Compound; System; Theory; Remark; Result
elementary step N₂H₄* + * → NH₂NH* + H* on Ir(111); -; harmonic transition-state theory on RPBE//rev-vdW-DF2; -; "log10 of the forward rate constant in s⁻¹ at 200 °C 6.8; log10 of the forward rate constant in s⁻¹ at 300 °C 7.8; log10 of the forward rate constant in s⁻¹ at 400 °C 8.5; log10 of the backward rate constant in site⁻¹ s⁻¹ at 300 °C and unit coverages 5.1; log10 of the reactive sticking coefficient at 300 °C -3.7"
reaction MeCpH* → (MeCp)* + H* on Ru(0001); MeCpH: 1-methylcyclopentadiene; harmonic transition-state theory on RPBE//rev-vdW-DF2; -; "log10 of the forward rate constant in s⁻¹ at 200 °C 11.2; log10 of the forward rate constant in s⁻¹ at 300 °C 11.6; log10 of the forward rate constant in s⁻¹ at 400 °C 11.9; log10 of the backward rate constant in site⁻¹ s⁻¹ at 300 °C and unit coverages 4.9; log10 of the reactive sticking coefficient at 300 °C -1.1"
c-C5(ads) → CCCCC(ads) on Mo(110); ring-C5: a ring of bare carbon atoms; harmonic transition-state theory on RPBE//rev-vdW-DF2; -; "log10 of the forward rate constant in s⁻¹ at 200 °C 9.4; log10 of the forward rate constant in s⁻¹ at 300 °C 10.1; log10 of the forward rate constant in s⁻¹ at 400 °C 10.6; log10 k_b(300 °C) in s⁻¹, backward reaction -1.5"
reaction Rh(acac)(CO)2* → Rh(CH3C(O)CHC(CH2)O)(CO)2* + H* on Rh(111); acac: acetylacetonate; harmonic transition-state theory on r2SCAN+rVV10//rev-vdW-DF2; "the same calculation in rev-vdW-DF2 missed its lab check on barriers; the slab's lower magnetic state isn't used"; "log10 of the forward rate constant in s⁻¹ at 200 °C 10.7; log10 of the forward rate constant in s⁻¹ at 300 °C 11.1; log10 of the forward rate constant in s⁻¹ at 400 °C 11.4; log10 of the backward rate constant in site⁻¹ s⁻¹ at 300 °C and unit coverages 5.7; log10 of the reactive sticking coefficient at 300 °C 0.0"